Calculated properties

Crystal, Symmetry, System, Theory, True stress in shear at 21% strain [GPa], True stress in shear at 24.5% strain [GPa], True stress in shear at 26.2% strain [GPa], True stress in shear at 28% strain [GPa]
AlN (aluminium nitride), "P6_3mc, no. 186", "ordered substitutional alloy with Ge occupying 1/8 of the Al sites, wurtzite, charge-neutral Al7GeN8 supercell, space group P3m1, (10-10)[-12-10] shear, other stress components relaxed", PBEsol, 14.5, 14.9, 14.6, 14.1